DD-r²SCANH run on trigonal SrBi2O6 (P-31m, #162), +2% uniaxial strain along [11-20] finished: onset of strong absorption (10 per μm) = 4.076 eV, reflectance at 589 nm = 11.07 %, refractive index at 589 nm = 1.997, extinction coefficient at 589 nm = 0.000, refractive index at 193 nm = 1.996, extinction coefficient at 193 nm = 0.536